ScHfInAl (#99) / r²SCAN / EFG V_zz (Sc): 0.35 ×10²¹ V/m² / EFG asymmetry (Sc): 0.00 / absolute value of eQV_zz/h at the scandium nucleus: 1.88 MHz / highest-frequency Sc NQR line: 0.404 MHz / EFG V_zz (Hf): 11.2 ×10²¹ V/m² / EFG asymmetry (Hf): 0.00
VMo5Si2 (#115) / r²SCAN / EFG V_zz (V): 0.07 ×10²¹ V/m² / EFG asymmetry (V): 0.00 / absolute value of eQV_zz/h at the vanadium nucleus: 0.092 MHz / highest-frequency V NQR line: 0.020 MHz / EFG V_zz (Si): -0.56 ×10²¹ V/m² / EFG asymmetry (Si): 0.29
Zr4RhSi (#97) / r²SCAN / EFG V_zz (Zr): 6.74 ×10²¹ V/m² / EFG asymmetry (Zr): 0.95 / absolute value of eQV_zz/h at the zirconium nucleus: 28.7 MHz / highest-frequency Zr NQR line: 7.65 MHz / EFG V_zz (Rh): -8.16 ×10²¹ V/m² / EFG asymmetry (Rh): 0.00
Sr2ZrPd3As4 (P-4m2) / r²SCAN / EFG V_zz (Sr): 0.89 ×10²¹ V/m² / EFG asymmetry (Sr): 0.06 / absolute value of eQV_zz/h at the strontium nucleus: 6.55 MHz / highest-frequency Sr NQR line: 1.09 MHz / EFG V_zz (Zr): 4.82 ×10²¹ V/m² / EFG asymmetry (Zr): 0.00